We ran r²SCAN+rVV10 on GaReI6 (P6_322, no. 182) and found that its ρ is 5.46 g/cc, its energy relative to the most stable decomposition products is 114 meV/atom and its cohesive energy Ec is 2.66 eV per atom.

When PtSbTe (P213) (no spin) is calculated with r²SCAN+rVV10, the volume per atom is 23.7 Å^3/atom.

We ran r²SCAN+rVV10 on TlSb (F-43m, no. 216) and found that its ρ is 7.37 g/cc, its energy relative to the most stable decomposition products is 154 meV/atom, its cohesive energy Ec is 2.44 eV per atom and its electronic DOS g(EF) is 0.07 per eV per atom.

When the (0001) surface of LaHg2 (P6/mmm) is calculated with r²SCAN, the surface energy γ is 0.88 J/m².

When MnAl3Ge (Pmm2, no. 25) (non-spin-polarized) is calculated with r²SCAN, the ΔHf is 0.03 eV per atom.

When K3TiMn2As3S (Cm, no. 8) is calculated with r²SCAN+rVV10, the volume per atom is 27.9 Å^3/atom.

We ran r²SCAN on NiAs-type MgTe and found that its ρ is 4.79 g/cc, its energy relative to the most stable decomposition products is 58 meV/atom and its cohesive energy Ec is 2.99 eV per atom. As measured, MgTe (phase not stated) has a cohesive energy of 132 kcal/mol (four-coordinate structure). As measured, MgTe (wurtzite, P63mc) has a density of 3.85 g/cm³.

When Mg4NiMn3O8 (C2/m) is calculated with r²SCAN+U, the volume per atom is 9.9 Å^3/atom.